DFT (PBEsol) predicts that the band of the antisymmetric N-H stretch of NH2 bonded to Hf (one mode per cell) at the reacting site before the step N-HfCl2(NH2)* + NH3 → N-HfCl(NH2)2* + HCl (earlier: HfCl4 binds at N-H and loses Cl as HCl, then NH3 replaces the grafted group's Cl with NH2, releasing HCl) on β-Si3N4(0001) with 6.0 NH2/nm² and 6.0 NH/nm² (cell area 1.5 nm²) has an average bond length for the stretching mode of 1.027 Å.

DFT (PBEsol) predicts that the band of the Hf-O stretch of O bonded to C and Hf (mixed with the skeletal bend at O bonded to C and Hf; one mode per cell) at the reacting site after the step O-HfCl3* + glycol → O-HfCl2(OCH2CH2OH)* + HCl (earlier: HfCl4 binds at O-H and loses Cl as HCl) on α-cristobalite SiO2(101) slab bearing 4.9 single silanols (≡Si-OH) per square nanometer of surface (cell area 1.6 nm²) (remark: another conformer than in r2SCAN+rVV10; the product may have lower forms) has an average bond length for the stretching mode of 1.988 Å.

rev-vdW-DF2 gives the band of the C-C stretch of CH3 bonded to C (2 modes per cell) at the reacting site before the step ZnEt* → Zn* + Et* (earlier: ZnEt2 dissociates at its bond to Et) on pristine Ru(0001) slab (cell area 1.0 nm²) an average bond length for the stretching mode of 1.535 Å.

rev-vdW-DF2 predicts that the band of the antisymmetric Si-O stretch of O bonded to two Si (one mode per cell) at the reacting site after the step O-H* + SiMe3(NMe2) → O-SiMe3* + HNMe2 on Si(111), with one OH on each top Si atom (1.2 nm² cell) (remark: an idealized termination; the product may have lower forms) has an average bond length for the stretching mode of 1.654 Å.

DFT (PBEsol) predicts that the band of the free N-H stretch of hydrogen-bonded NH2 bonded to Al (one mode per cell) at the reacting site before the step N-H* + N-Hf(NH2)3* → (N)2Hf(NH2)2* + NH3 (earlier: HfCl4 binds at N-H and loses Cl as HCl, then NH3 replaces the grafted group's Cl with NH2, releasing HCl (three times)) on AlN(10-10) with NH2 and H coadsorbed one per site on all first-layer Al and N atoms respectively (cell area 0.9 nm²) (remark: another conformer than in r2SCAN+rVV10) has an average bond length for the stretching mode of 1.020 Å.